Simulation summary

Within r2SCAN+rVV10, a 3-atom tin cluster supported on monolayer PtSe2 in the 1T phase (lowest-energy 3D or upright configuration) is found to have a shortest Sn-Sn distance within the cluster of 2.76 Å, a shortest distance to a surface Se atom of 2.88 Å, a net Bader charge on the cluster of 0.61 e, a net Hirshfeld spin moment on the cluster of 0.0 μB and an adhesion energy against the free cluster frozen in this shape (positive if bound) of 1.59 eV.